Computed values

compound	case	functional	remark	thermochemical onset at 0 K [eV]
electron-impact ion-pair formation from gas-phase InClI₂ giving InI₂⁺ and Cl⁻	-	r2SCAN-D4//ωB97X-D3(BJ)	not checked against measurements	7.47
dissociative attachment of an electron to an isolated AlH₃(py) molecule to give AlH₂(py) and an atomic hydrogen anion	py: pyridine	CCSD(T)//ωB97X-D3(BJ)	not checked against measurements	2.70
gas-phase dissociative ionization e⁻ + MoCl(OEt) → MoCl⁺ + OEt + 2 e⁻	-	CCSD(T)//ωB97X-D3(BJ)	not checked against measurements; a structure keeps a stray imaginary mode	11.83
gas-phase dissociative ionization e⁻ + BMe2(O2CH) → BMe2 + O2CH⁺ (rearranged) + 2 e⁻	-	B2GP-PLYP-D3(BJ)//ωB97X-D3(BJ)	not checked against measurements	13.09